DFT results

Crystal & Symmetry & System & Functional & Remark & Formation energy [eV] \\
\hline
MoIr$_2$Co & Cmcm, orthorhombic & neutral antisite cobalt on the iridium sublattice, 32-atom cell, chemical potentials of the pure elements & BEEF-vdW & doubtful: it includes the strain energy of another functional's geometry & 0.31 \\
V$_2$NbMoTe$_8$ & Pmm2, orthorhombic & neutral interstitial vanadium, 24-atom cell, chemical potentials of the pure elements & BEEF-vdW & doubtful: it includes the strain energy of another functional's geometry & 0.23 \\
LaPdIn & P31m, trigonal & neutral antisite palladium on the lanthanum sublattice, 27-atom cell, chemical potentials of the pure elements & r2SCAN & - & 2.19 \\
Ti$_3$Nb$_2$Al$_2$C$_3$ & R$\bar{3}$m, rhombohedral & neutral niobium vacancy, 40-atom cell, chemical potentials of the pure elements & r2SCAN & - & 4.77 \\
RbMgBiCl6 & P312 & neutral Cl interstitial, 27-atom cell, from the pure elements & PBEsol & - & 1.01 \\
V$_2$Ni$_9$Ge & P4/mmm, tetragonal & neutral germanium vacancy, 48-atom cell, chemical potentials of the pure elements & MACE-MPA-0 (machine-learned potential) & - & 2.01 \\
TiCuAl$_2$ & P1, triclinic & neutral antisite copper on the aluminum sublattice (next to 9 Al and 3 Cu), 36-atom cell, chemical potentials of the pure elements & r2SCAN & - & 0.30 \\
Sr3Pt4Zn4 & Immm & neutral Zn-on-Pt antisite (3-fold site), 33-atom cell, from the pure elements & AM05 & doubtful: it includes the strain energy of another functional's geometry & 0.92 \\